Formula; Space group; Method; Result
PdPt₃B₂; Pm, No. 6; r2SCAN meta-GGA; "orbital-resolved DOS at E_F for Pd 4d (eV⁻¹ per Pd atom) 0.15; orbital-resolved DOS at E_F for Pt 5d (eV⁻¹ per Pt atom) 0.17; orbital-resolved DOS at E_F for B 2p (eV⁻¹ per B atom) 0.17"
Tl2URu3O12; P1; r2SCAN meta-GGA; "orbital-resolved DOS at E_F for Tl 6s (eV⁻¹ per Tl atom) 0.042; orbital-resolved DOS at E_F for Tl 6p (eV⁻¹ per Tl atom) 0.035; orbital-resolved DOS at E_F for U 6d (eV⁻¹ per U atom) 0.018; orbital-resolved DOS at E_F for U 5f (eV⁻¹ per U atom) 0.075; orbital-resolved DOS at E_F for Ru 4d (eV⁻¹ per Ru atom) 0.41; orbital-resolved DOS at E_F for O 2p (eV⁻¹ per O atom) 0.11"
TaNb₂Mn₈Al; P3m1, No. 156; r2SCAN meta-GGA; "orbital-resolved DOS at E_F for Ta 5d (eV⁻¹ per Ta atom) 0.68; orbital-resolved DOS at E_F for Nb 4d (eV⁻¹ per Nb atom) 0.85; orbital-resolved DOS at E_F for Mn 3d (eV⁻¹ per Mn atom) 0.56; orbital-resolved DOS at E_F for Al 3p (eV⁻¹ per Al atom) 0.16"
Mn; P4₁32, No. 213; r2SCAN meta-GGA; orbital-resolved DOS at E_F for Mn 3d (eV⁻¹ per Mn atom) 0.26